{"compound": "ordered inverse spinel Zn₂SnO₄", "space_group": "P4₁22, #91", "system": "Au incorporated on the Zn sublattice, 4c site, 4-fold coordinated by oxygen, average site–O distance 1.99 Å", "method": "DD-RSH-CAM", "nearest-neighbour Au–O distance, charge state +3 [angstrom]": 1.92, "off-center distance of the Au dopant, charge state +3 [angstrom]": 0.98, "nearest-neighbour Au–O distance, charge state +1 [angstrom]": 2.05, "off-center distance of the Au dopant, charge state +1 [angstrom]": 0.01, "nearest-neighbour Au–O distance, charge state 0 [angstrom]": 2.00, "off-center distance of the Au dopant, charge state 0 [angstrom]": 0.46}
{"compound": "tetragonal ZrO₂", "system": "Au interstitial", "method": "DFT-HSE06", "remark": "this charge state isn't settled", "nearest-neighbour Au–O distance, charge state +4 [angstrom]": 1.96, "nearest-neighbour Au–O distance, charge state +3 [angstrom]": 1.96, "nearest-neighbour Au–O distance, charge state +1 [angstrom]": 2.28, "nearest-neighbour Au–O distance, charge state -3 [angstrom]": 2.31}
{"compound": "polar orthorhombic HfO₂", "space_group": "Pca2₁, #29", "system": "Au incorporated on the Hf sublattice", "method": "DD-RSH-CAM", "nearest-neighbour Au–O distance, charge state -2 [angstrom]": 2.07, "off-center distance of the Au dopant, charge state -2 [angstrom]": 0.24, "nearest-neighbour Au–O distance, charge state -3 [angstrom]": 2.09, "off-center distance of the Au dopant, charge state -3 [angstrom]": 0.96}
{"compound": "B-Ta₂O₅", "system": "Au interstitial", "method": "DFT-r2SCAN", "nearest-neighbour Au–O distance, charge state +5 [angstrom]": 1.96, "nearest-neighbour Au–O distance, charge state +3 [angstrom]": 1.99, "nearest-neighbour Au–O distance, charge state +1 [angstrom]": 2.00}
{"compound": "anatase TiO2", "space_group": "I41/amd", "system": "Au on Ti's site", "method": "DFT-HSE06", "remark": "this charge state isn't settled", "nearest-neighbour Au–O distance, charge state -3 [angstrom]": 1.96, "off-center distance of the Au dopant, charge state -3 [angstrom]": 1.16}